Computed values

formula	case	method	remark	highest occupied level of the slab's upper half (relative to vacuum) [eV]	lowest unoccupied level of the slab's upper half (relative to vacuum) [eV]
S-substituted monoclinic WO₃(001) (0.9 O/nm² replaced, initially bare surface)	A = 1.08 nm² per surface cell	HSE06//r²SCAN+rVV10	-	-8.45	-6.44
initially bare tetragonal SrTiO3(001), TiO2-ended, after replacing 7.4 O per nm² by S	A = 1.21 nm² per surface cell	HSE06//r²SCAN+rVV10	a rebuilt layer, which a real surface needn't reach	-6.65	-4.61